Calculated properties

GGA-PBEsol run on orthorhombic NbTa3P4 [Pmm2] finished: calculated Eg = 0.00 eV